Computed values

Bi3Ba7KTe3 [R3, rhombohedral]
functional: r2SCAN+rVV10
shear modulus: 17 GPa
Young's modulus: 42 GPa

Al4GaCoZr [P4/mmm, tetragonal], (001)-oriented surface, spin polarisation off
functional: r2SCAN
surface energy: 1.42 J/m2

AlCoSr2O6 [Fm-3m, cubic], (211)-oriented surface
functional: r2SCAN
surface energy: 1.07 J/m2

Al2SbP [P-4m2]
functional: r2SCAN+rVV10
formation energy: -0.41 eV/atom

MoC [P42mc]
functional: r2SCAN
density: 8.67 g/cm³
energy above competing phases: 21 meV/atom
cohesive energy: 6.76 eV/atom
states at Fermi level: 0.17 per eV per atom
experiment: MoC (phase not stated): density = 9159 kg/m³

RePtN2 [P6_3/mmc, hexagonal], (11-20)-oriented surface
functional: PBEsol
work function: 4.55 eV

Nb6O [C2/m, monoclinic]
functional: r2SCAN
formation energy: -0.62 eV/atom

Na3Al2V3O12 [Ia-3d]
functional: PBEsol
volume: 11.1 Å³/atom